TaPt4S7Se3 (P3m1); r2SCAN+D3(BJ); volume per atom 20 Å³/atom